Calculated properties

When Pt₃Y (space group Pm3̄m, no. 221) (cell parameters taken from YSn₃) is calculated with r2SCAN meta-GGA, the calculated band-gap energy is 0.00 eV.
We ran HSE06 hybrid DFT on Pb₅S₂Se₂Te (space group Immm, no. 71) (cell parameters taken from Ba₅Se₂S₂Te) and found that its calculated band-gap energy is 1.08 eV.